Simulation summary

O/Ge(100) at a coverage of 1.6 nm⁻² (substrate initially bare with p(2×2) buckled dimers), recoil ejection of O from the surface, primary knock-on atom O, 0.10 Å deeper than the outermost atom, 2 O–Ge bonds to the slab, directed along the normal toward vacuum, 1.28 nm² cell, 0 K / r2SCAN meta-GGA (remark: Bader's method divides the host's own bonds unreliably) / mean Bader charge on the bonded Ge neighbors before the kick: 0.93 e